According to PET-OMat-S (machine-learned potential), Fe2Ni2Tl2TeS3 (space group C2) (remark: not the ground state) has a G_H of 11.77 GPa, a Young's modulus (Voigt–Reuss–Hill average) of 32.34 GPa, a maximum phonon frequency at Γ (simulation cell) of 333.0 1/cm and a formation energy referenced to the I-4m2 phases of FeNiTlS2 and FeNiTlTe2 of 2.340 meV/atom.